Simulation summary

Ca2Cu4GeAs3 (C222, no. 21), antimony on the arsenic site (4-fold site), 1 in every 9 substituted / r²SCAN+SOC / electronic density of states near the Fermi level (within about 0.4 eV): 0.263 states/eV per atom
iron palladium antimonide Fe2Pd8Sb (C2/m, no. 12) / DFT-HSE06 / electronic density of states near the Fermi level (within about 0.4 eV): 0.390 states/eV per atom / spin polarization ratio near the Fermi energy: -36.89 % / largest local magnetic moment (spin contribution): 3.759 Bohr magnetons
TiPt8 (I4/mmm), Li substituting for Pt (next to 11 Pt and 1 Ti), 6.25% Li / DFT-HSE06 / electronic density of states near the Fermi level (within about 0.4 eV): 0.543 states/eV per atom
NiAsS (P213, no. 198) / DFT (LDA) / electronic density of states near the Fermi level (within about 0.4 eV): 0.508 states/eV per atom
zirconium tantalum tungsten carbide Zr2Ta3WC6 (P-3m1, no. 164), neutral tungsten-on-zirconium antisite defect, 36-atom simulation cell / DFT-r2SCAN (remark: doubtful: the cells may differ in a second way, such as a distortion that only some of them made, so their differences needn't come from the stated change) / electronic density of states near the Fermi level (within about 0.4 eV): 0.282 states/eV per atom
Y6AlSb2 (P-62m), neutral Al-on-Sb antisite, 27-atom cell / DFT-r2SCAN / electronic density of states near the Fermi level (within about 0.4 eV): 1.203 states/eV per atom
intermetallic ScHfCoZn (P4mm, no. 99), zirconium on the hafnium site, with 25% zirconium / DFT-HSE06 / electronic density of states near the Fermi level (within about 0.4 eV): 0.459 states/eV per atom / spin polarization ratio near the Fermi energy: 12.91 %
intermetallic Ag4GaSn (C2/m, no. 12) / DFT-PBEsol / electronic density of states near the Fermi level (within about 0.4 eV): 0.285 states/eV per atom
intermetallic Pt2CuGa (I4/mmm, no. 139), neutral copper vacancy, 32-atom simulation cell / DFT-HSE06 / electronic density of states near the Fermi level (within about 0.4 eV): 0.218 states/eV per atom
intermetallic Pd3Au4 (Immm, no. 71), neutral palladium vacancy (next to 9 Au and 3 Pd), 35-atom simulation cell / TM / electronic density of states near the Fermi level (within about 0.4 eV): 0.687 states/eV per atom
Sc2TeSe (R-3m, no. 166), neutral interstitial tellurium, 28-atom simulation cell / DFT-HSE06 / electronic density of states near the Fermi level (within about 0.4 eV): 0.454 states/eV per atom
scandium iron carbide Sc3FeC3 (Cmcm, no. 63) / GAM / electronic density of states near the Fermi level (within about 0.4 eV): 0.571 states/eV per atom / spin polarization ratio near the Fermi energy: 3.25 % / largest local magnetic moment (spin contribution): 1.060 Bohr magnetons